Computed values

rMS-RPBEl predicts that CeAg₃Bi₂ in P3̄m1, no. 164 has a volume of 24.4 Å³ per atom.